two-step (AB) thermal ALD of Rh on single-crystal Rh(111), A = RhF₆, B = CH₃CH₂OH, doses: 10 Pa for 2 s then 100 Pa for 10 s, with 5 s purges / a mean-field microkinetic model on RPBE//rev-vdW-DF2 (worse than guessing on published processes) (remark: this model missed its lab check; saturation is unsure, as dense layers rebuild the surface; self-limited growth) / net Rh growth per cycle (300 °C): 0.29 atoms/nm²